| Compound | Symmetry | System | Functional | Result |
|---|---|---|---|---|
| La₃RuN | Pnma, No. 62 | 99Ru Mössbauer spectrum | DFT-r2SCAN | Ru Mössbauer shift δ (w.r.t. Ru metal) 0.16 mm/s; Ru quadrupole coupling constant -0.94 mm/s; ruthenium electric field gradient (Vzz) -12.2 ×10²¹ V/m²; EFG asymmetry parameter η at the Ru site 0.60 |
| Sc₃NiRu₂Ga₃ | P6̄2m, No. 189 | 99Ru Mössbauer spectrum | DFT-r2SCAN | Ru Mössbauer shift δ (w.r.t. Ru metal) -0.04 mm/s; Ru quadrupole coupling constant 0.38 mm/s; ruthenium electric field gradient (Vzz) 4.94 ×10²¹ V/m²; EFG asymmetry parameter η at the Ru site 0.00 |
| Ru₂NbIn | Fm3̄m, No. 225 | 99Ru Mössbauer spectrum | DFT-r2SCAN | Ru Mössbauer shift δ (w.r.t. Ru metal) -0.43 mm/s; Ru quadrupole coupling constant 0.00 mm/s |
| Tl3RuBr2F6 | C2/m | 99Ru Mössbauer spectrum | DFT-r2SCAN | Ru Mössbauer shift δ (w.r.t. Ru metal) 0.00 mm/s; Ru quadrupole coupling constant -0.21 mm/s; ruthenium electric field gradient (Vzz) -2.65 ×10²¹ V/m²; EFG asymmetry parameter η at the Ru site 0.34 |
| Sc2Mg2Ru | I4/mmm | 99Ru Mössbauer spectrum | DFT-r2SCAN | Ru Mössbauer shift δ (w.r.t. Ru metal) 0.01 mm/s; Ru quadrupole coupling constant 0.48 mm/s; ruthenium electric field gradient (Vzz) 6.22 ×10²¹ V/m²; EFG asymmetry parameter η at the Ru site 0.00 |
| NbRuTe | R-3m | 99Ru Mössbauer spectrum | r2SCAN+rVV10 | Ru Mössbauer shift δ (w.r.t. Ru metal) -0.02 mm/s; Ru quadrupole coupling constant 1.07 mm/s; ruthenium electric field gradient (Vzz) 13.8 ×10²¹ V/m²; EFG asymmetry parameter η at the Ru site 0.00 |
| Dy₂RuB₆ | Pbam, No. 55 | 99Ru Mössbauer spectrum | DFT-r2SCAN | Ru Mössbauer shift δ (w.r.t. Ru metal) -0.24 mm/s; Ru quadrupole coupling constant -0.24 mm/s; ruthenium electric field gradient (Vzz) -3.14 ×10²¹ V/m²; EFG asymmetry parameter η at the Ru site 0.23 |
| RuCuZnGa | F4̄3m, No. 216 | 99Ru Mössbauer spectrum | DFT-r2SCAN | Ru Mössbauer shift δ (w.r.t. Ru metal) -0.53 mm/s; Ru quadrupole coupling constant 0.00 mm/s |
| HfRuAl3 | Pm-3m | 99Ru Mössbauer spectrum | DFT-r2SCAN | Ru Mössbauer shift δ (w.r.t. Ru metal) -0.27 mm/s; Ru quadrupole coupling constant 0.22 mm/s; ruthenium electric field gradient (Vzz) 2.79 ×10²¹ V/m²; EFG asymmetry parameter η at the Ru site 0.00 |
| NbRuAs | F4̄3m, No. 216 | 99Ru Mössbauer spectrum | DFT-r2SCAN | Ru Mössbauer shift δ (w.r.t. Ru metal) -0.22 mm/s; Ru quadrupole coupling constant 0.00 mm/s |
| La₈RuRh₂Ir | P2/m, No. 10 | 99Ru Mössbauer spectrum | DFT-r2SCAN | Ru Mössbauer shift δ (w.r.t. Ru metal) 0.42 mm/s; Ru quadrupole coupling constant 0.22 mm/s; ruthenium electric field gradient (Vzz) 2.79 ×10²¹ V/m²; EFG asymmetry parameter η at the Ru site 0.29 |
| TaRu | Cmmm, No. 65 | 99Ru Mössbauer spectrum | DFT-r2SCAN | Ru Mössbauer shift δ (w.r.t. Ru metal) 0.01 mm/s; Ru quadrupole coupling constant -0.14 mm/s; ruthenium electric field gradient (Vzz) -1.76 ×10²¹ V/m²; EFG asymmetry parameter η at the Ru site 0.26 |
| NbRuGe | Pnma | 99Ru Mössbauer spectrum | DFT-r2SCAN | Ru Mössbauer shift δ (w.r.t. Ru metal) -0.32 mm/s; Ru quadrupole coupling constant 0.16 mm/s; ruthenium electric field gradient (Vzz) 2.08 ×10²¹ V/m²; EFG asymmetry parameter η at the Ru site 0.67 |
| SrRuIrSn₂ | P4/nmm, No. 129 | 99Ru Mössbauer spectrum | DFT-r2SCAN | Ru Mössbauer shift δ (w.r.t. Ru metal) -0.58 mm/s; Ru quadrupole coupling constant 0.44 mm/s; ruthenium electric field gradient (Vzz) 5.67 ×10²¹ V/m²; EFG asymmetry parameter η at the Ru site 0.00 |
| Ca2RuAuN | P4/mmm | 99Ru Mössbauer spectrum | DFT-r2SCAN | Ru Mössbauer shift δ (w.r.t. Ru metal) 0.00 mm/s; Ru quadrupole coupling constant -1.66 mm/s; ruthenium electric field gradient (Vzz) -21.4 ×10²¹ V/m²; EFG asymmetry parameter η at the Ru site 0.00 |
| Ca₃RuGa₃ | C2/m, No. 12 | 99Ru Mössbauer spectrum | DFT-r2SCAN | Ru Mössbauer shift δ (w.r.t. Ru metal) -0.35 mm/s; Ru quadrupole coupling constant -0.20 mm/s; ruthenium electric field gradient (Vzz) -2.59 ×10²¹ V/m²; EFG asymmetry parameter η at the Ru site 0.14 |
| VNiRuIr | Pmmm, No. 47 | 99Ru Mössbauer spectrum | DFT-r2SCAN | Ru Mössbauer shift δ (w.r.t. Ru metal) 0.00 mm/s; Ru quadrupole coupling constant 0.41 mm/s; ruthenium electric field gradient (Vzz) 5.24 ×10²¹ V/m²; EFG asymmetry parameter η at the Ru site 0.37 |
| Y₃Ru₂Au | P4/mmm, No. 123 | 99Ru Mössbauer spectrum | DFT-r2SCAN | Ru Mössbauer shift δ (w.r.t. Ru metal) -0.15 mm/s; Ru quadrupole coupling constant 0.23 mm/s; ruthenium electric field gradient (Vzz) 2.95 ×10²¹ V/m²; EFG asymmetry parameter η at the Ru site 0.00 |
| Sc₄RuZnGa₂ | R3̄m, No. 166 | 99Ru Mössbauer spectrum | DFT-r2SCAN | Ru Mössbauer shift δ (w.r.t. Ru metal) 0.01 mm/s; Ru quadrupole coupling constant 0.13 mm/s; ruthenium electric field gradient (Vzz) 1.71 ×10²¹ V/m²; EFG asymmetry parameter η at the Ru site 0.00 |
| Ce₃RuSn₆ | Cmcm, No. 63 | 99Ru Mössbauer spectrum | DFT-r2SCAN | Ru Mössbauer shift δ (w.r.t. Ru metal) -0.50 mm/s; Ru quadrupole coupling constant 0.37 mm/s; ruthenium electric field gradient (Vzz) 4.73 ×10²¹ V/m²; EFG asymmetry parameter η at the Ru site 0.23 |
| Rb3NaRu2O8 | P-3m1 | 99Ru Mössbauer spectrum | DFT-r2SCAN | Ru Mössbauer shift δ (w.r.t. Ru metal) 0.45 mm/s; Ru quadrupole coupling constant 0.09 mm/s; ruthenium electric field gradient (Vzz) 1.22 ×10²¹ V/m²; EFG asymmetry parameter η at the Ru site 0.01 |
| YRu₂SiC | Cmcm, No. 63 | 99Ru Mössbauer spectrum | DFT-r2SCAN | Ru Mössbauer shift δ (w.r.t. Ru metal) -0.12 mm/s; Ru quadrupole coupling constant -0.65 mm/s; ruthenium electric field gradient (Vzz) -8.42 ×10²¹ V/m²; EFG asymmetry parameter η at the Ru site 0.52 |
| Ba₃InRuIrO₉ | P6₃mc, No. 186 | 99Ru Mössbauer spectrum | DFT-r2SCAN | Ru Mössbauer shift δ (w.r.t. Ru metal) -0.03 mm/s; Ru quadrupole coupling constant 0.21 mm/s; ruthenium electric field gradient (Vzz) 2.74 ×10²¹ V/m²; EFG asymmetry parameter η at the Ru site 0.12 |
| SrFeRuAs₂ | I4̄m2, No. 119 | 99Ru Mössbauer spectrum | DFT-r2SCAN | Ru Mössbauer shift δ (w.r.t. Ru metal) -0.48 mm/s; Ru quadrupole coupling constant 0.18 mm/s; ruthenium electric field gradient (Vzz) 2.33 ×10²¹ V/m²; EFG asymmetry parameter η at the Ru site 0.07 |
| CoRu | Pmma, No. 51 | 99Ru Mössbauer spectrum | DFT-r2SCAN | Ru Mössbauer shift δ (w.r.t. Ru metal) 0.02 mm/s; Ru quadrupole coupling constant -0.12 mm/s; ruthenium electric field gradient (Vzz) -1.56 ×10²¹ V/m²; EFG asymmetry parameter η at the Ru site 0.40 |
| Hf₃Ru₂Ag | P4/mmm, No. 123 | 99Ru Mössbauer spectrum | DFT-r2SCAN | Ru Mössbauer shift δ (w.r.t. Ru metal) -0.03 mm/s; Ru quadrupole coupling constant -0.05 mm/s; ruthenium electric field gradient (Vzz) -0.66 ×10²¹ V/m²; EFG asymmetry parameter η at the Ru site 0.00 |
| ScFe₂RuC | P4/mmm, No. 123 | 99Ru Mössbauer spectrum | DFT-r2SCAN | Ru Mössbauer shift δ (w.r.t. Ru metal) -0.13 mm/s; Ru quadrupole coupling constant -0.82 mm/s; ruthenium electric field gradient (Vzz) -10.6 ×10²¹ V/m²; EFG asymmetry parameter η at the Ru site 0.00 |
| NbFeRuGa | F4̄3m, No. 216 | 99Ru Mössbauer spectrum | DFT-r2SCAN | Ru Mössbauer shift δ (w.r.t. Ru metal) -0.24 mm/s; Ru quadrupole coupling constant -0.01 mm/s; ruthenium electric field gradient (Vzz) -0.085 ×10²¹ V/m²; EFG asymmetry parameter η at the Ru site 0.00 |
| RuRh₂In₄ | I4/mmm, No. 139 | 99Ru Mössbauer spectrum | DFT-r2SCAN | Ru Mössbauer shift δ (w.r.t. Ru metal) -0.72 mm/s; Ru quadrupole coupling constant -0.25 mm/s; ruthenium electric field gradient (Vzz) -3.19 ×10²¹ V/m²; EFG asymmetry parameter η at the Ru site 0.00 |
| SrRuRhB₂ | I4̄m2, No. 119 | 99Ru Mössbauer spectrum | DFT-r2SCAN | Ru Mössbauer shift δ (w.r.t. Ru metal) -0.16 mm/s; Ru quadrupole coupling constant 0.99 mm/s; ruthenium electric field gradient (Vzz) 12.8 ×10²¹ V/m²; EFG asymmetry parameter η at the Ru site 0.00 |
| Sc₄HfRu | P4/mmm, No. 123 | 99Ru Mössbauer spectrum | DFT-r2SCAN | Ru Mössbauer shift δ (w.r.t. Ru metal) -0.02 mm/s; Ru quadrupole coupling constant 0.42 mm/s; ruthenium electric field gradient (Vzz) 5.40 ×10²¹ V/m²; EFG asymmetry parameter η at the Ru site 0.00 |
| Y₃RuZn | Fmmm, No. 69 | 99Ru Mössbauer spectrum | DFT-r2SCAN | Ru Mössbauer shift δ (w.r.t. Ru metal) 0.14 mm/s; Ru quadrupole coupling constant -0.93 mm/s; ruthenium electric field gradient (Vzz) -12.1 ×10²¹ V/m²; EFG asymmetry parameter η at the Ru site 0.35 |